DFT results

Compound	Case	Functional	Remark	Result
neutral Sc atom interacting with a neutral Cs atom in vacuum	lowest electronic state found, relative to the separated-atom limit	scalar-relativistic PBE0	not checked against measurements	interatomic potential at 0.25 Å 11578.9 eV; interatomic potential at 0.3 Å 7452.3 eV; interatomic potential at 0.35 Å 5036.9 eV; interatomic potential at 0.4 Å 3551.1 eV; interatomic potential at 0.45 Å 2592.0 eV; interatomic potential at 0.5 Å 1922.3 eV
neutral Ti atom interacting with a neutral Rb atom in vacuum	lowest electronic state found, relative to the separated-atom limit	scalar-relativistic MP2	not checked against measurements	interatomic potential at 0.9 Å 201.7 eV; interatomic potential at 1 Å 131.5 eV; interatomic potential at 1.1 Å 87.85 eV; interatomic potential at 1.2 Å 59.32 eV; interatomic potential at 1.3 Å 40.37 eV; interatomic potential at 1.4 Å 27.50 eV
neutral Be atom interacting with a neutral Y atom in vacuum	lowest electronic state found, relative to the separated-atom limit	scalar-relativistic LDA	not checked against measurements	interatomic potential at 0.8 Å 89.49 eV; interatomic potential at 0.9 Å 57.65 eV; interatomic potential at 1 Å 36.97 eV; interatomic potential at 1.1 Å 23.71 eV; interatomic potential at 1.2 Å 15.36 eV; interatomic potential at 1.3 Å 10.15 eV
neutral Na atom interacting with a neutral S atom in vacuum	lowest electronic state found, relative to the separated-atom limit	scalar-relativistic MP2	not checked against measurements	interatomic potential at 0.9 Å 62.89 eV; interatomic potential at 1 Å 41.56 eV; interatomic potential at 1.1 Å 28.43 eV; interatomic potential at 1.2 Å 19.89 eV; interatomic potential at 1.3 Å 13.96 eV; interatomic potential at 1.4 Å 9.540 eV
neutral Mn atom interacting with a neutral Rh atom in vacuum	lowest electronic state found, relative to the separated-atom limit	scalar-relativistic r²SCAN	not checked against measurements	interatomic potential at 2 Å -1.880 eV
an isolated pair of neutral Ne atoms	lowest electronic state found, relative to the separate atoms	scalar-relativistic CCSD(T)	the same calculation in r2SCAN missed its lab check on noble gases' repulsion below 80 eV	interatomic potential at 2.4 Å 0.044 eV; interatomic potential at 2.6 Å 0.012 eV
neutral Sb atom interacting with a neutral Ta atom in vacuum	lowest electronic state found, relative to the separated-atom limit	scalar-relativistic Hartree-Fock	not checked against measurements	interatomic potential at 0.9 Å 455.7 eV; interatomic potential at 1 Å 292.1 eV
neutral Rb atom interacting with a neutral Tc atom in vacuum	lowest electronic state found, relative to the separated-atom limit	scalar-relativistic CCSD(T)	not checked against measurements	interatomic potential at 1.6 Å 15.52 eV; interatomic potential at 1.8 Å 6.656 eV; interatomic potential at 2 Å 3.102 eV; interatomic potential at 2.2 Å 1.660 eV
an isolated pair of neutral Sr and Sn atoms	lowest electronic state found, relative to the separate atoms	scalar-relativistic LDA	not checked against measurements	interatomic potential at 2.2 Å 1.849 eV; interatomic potential at 2.4 Å 0.180 eV; interatomic potential at 2.6 Å -0.995 eV; interatomic potential at 2.8 Å -1.552 eV
neutral Rh atom interacting with a neutral Te atom in vacuum	lowest electronic state found, relative to the separated-atom limit	scalar-relativistic MP2	not checked against measurements	interatomic potential at 1 Å 263.0 eV; interatomic potential at 1.1 Å 170.3 eV; interatomic potential at 1.2 Å 108.7 eV; interatomic potential at 1.3 Å 68.12 eV; interatomic potential at 1.4 Å 42.13 eV; interatomic potential at 1.5 Å 25.07 eV
neutral Lu atom interacting with a neutral Ir atom in vacuum	lowest electronic state found, relative to the separated-atom limit	scalar-relativistic CCSD(T)	not checked against measurements	interatomic potential at 1 Å 266.4 eV
neutral La atom interacting with a neutral Au atom in vacuum	lowest electronic state found, relative to the separated-atom limit	scalar-relativistic ωB97M-V	not checked against measurements	interatomic potential at 0.9 Å 554.8 eV; interatomic potential at 1 Å 343.7 eV; interatomic potential at 1.1 Å 214.2 eV; interatomic potential at 1.2 Å 134.8 eV; interatomic potential at 1.3 Å 85.60 eV; interatomic potential at 1.4 Å 54.53 eV
neutral Ti atom interacting with a neutral Y atom in vacuum	lowest electronic state found, relative to the separated-atom limit	scalar-relativistic CCSD(T)	not checked against measurements; less sure, as one determinant describes the pair poorly	interatomic potential at 1.8 Å 2.312 eV; interatomic potential at 2 Å 0.570 eV; interatomic potential at 2.2 Å -0.304 eV
isolated neutral Y–Y atom pair	lowest electronic state found, relative to the separated-atom limit	scalar-relativistic CCSD(T)	not checked against measurements	interatomic potential at 0.3 Å 9504.3 eV; interatomic potential at 0.5 Å 2328.5 eV; interatomic potential at 0.6 Å 1268.2 eV; interatomic potential at 0.7 Å 759.0 eV; interatomic potential at 0.8 Å 482.9 eV; interatomic potential at 0.9 Å 314.9 eV
neutral Ga atom interacting with a neutral Ta atom in vacuum	lowest electronic state found, relative to the separated-atom limit	scalar-relativistic MP2	not checked against measurements	interatomic potential at 0.9 Å 268.1 eV
neutral Ne atom interacting with a neutral Ag atom in vacuum	lowest electronic state found, relative to the separated-atom limit	scalar-relativistic MP2	not checked against measurements	interatomic potential at 0.2 Å 8729.6 eV; interatomic potential at 0.25 Å 5370.5 eV; interatomic potential at 0.3 Å 3510.7 eV; interatomic potential at 0.35 Å 2426.4 eV; interatomic potential at 0.4 Å 1747.3 eV; interatomic potential at 0.45 Å 1274.3 eV
neutral Fe atom interacting with a neutral Y atom in vacuum	lowest electronic state found, relative to the separated-atom limit	scalar-relativistic r²SCAN	not checked against measurements	interatomic potential at 1.2 Å 33.06 eV; interatomic potential at 1.3 Å 18.23 eV; interatomic potential at 1.4 Å 9.277 eV; interatomic potential at 1.5 Å 4.082 eV; interatomic potential at 1.6 Å 1.269 eV; interatomic potential at 1.8 Å -1.299 eV
neutral He atom interacting with a neutral V atom in vacuum	lowest electronic state found, relative to the separated-atom limit	scalar-relativistic CCSD(T)	not checked against measurements; less sure, as one determinant describes the pair poorly	interatomic potential at 0.07 Å 5908.8 eV
neutral Al atom interacting with a neutral K atom in vacuum	lowest electronic state found, relative to the separated-atom limit	scalar-relativistic ωB97M-V	not checked against measurements	interatomic potential at 0.125 Å 12269.2 eV; interatomic potential at 0.15 Å 8949.2 eV; interatomic potential at 0.2 Å 5163.4 eV; interatomic potential at 0.25 Å 3244.2 eV; interatomic potential at 0.3 Å 2198.4 eV; interatomic potential at 0.35 Å 1588.7 eV
an isolated pair of neutral Ne and Ba atoms	lowest electronic state found, relative to the separate atoms	scalar-relativistic Hartree-Fock	not checked against measurements	interatomic potential at 0.2 Å 9831.0 eV; interatomic potential at 0.25 Å 6059.0 eV; interatomic potential at 0.3 Å 4028.2 eV; interatomic potential at 0.4 Å 1991.7 eV; interatomic potential at 0.45 Å 1439.8 eV; interatomic potential at 0.5 Å 1067.4 eV
neutral Ca atom interacting with a neutral In atom in vacuum	lowest electronic state found, relative to the separated-atom limit	scalar-relativistic CCSD(T)	not checked against measurements	interatomic potential at 2.2 Å 2.563 eV; interatomic potential at 2.4 Å 1.292 eV; interatomic potential at 2.6 Å 0.533 eV; interatomic potential at 2.8 Å 0.008 eV
neutral Mg atom interacting with a neutral Ni atom in vacuum	lowest electronic state found, relative to the separated-atom limit	scalar-relativistic Hartree-Fock	not checked against measurements	interatomic potential at 1 Å 55.14 eV; interatomic potential at 1.1 Å 35.38 eV; interatomic potential at 1.2 Å 23.76 eV; interatomic potential at 1.3 Å 16.75 eV; interatomic potential at 1.4 Å 12.35 eV; interatomic potential at 1.5 Å 9.022 eV
neutral K atom interacting with a neutral Ag atom in vacuum	lowest electronic state found, relative to the separated-atom limit	scalar-relativistic MP2	not checked against measurements	interatomic potential at 0.7 Å 543.8 eV; interatomic potential at 0.8 Å 320.5 eV; interatomic potential at 0.9 Å 196.1 eV; interatomic potential at 1 Å 124.7 eV; interatomic potential at 1.1 Å 81.53 eV; interatomic potential at 1.2 Å 53.98 eV
neutral Y atom interacting with a neutral Ir atom in vacuum	lowest electronic state found, relative to the separated-atom limit	scalar-relativistic MP2	not checked against measurements	interatomic potential at 0.35 Å 10144.5 eV; interatomic potential at 0.4 Å 6979.0 eV; interatomic potential at 0.7 Å 1061.9 eV; interatomic potential at 0.9 Å 379.2 eV; interatomic potential at 1 Å 228.1 eV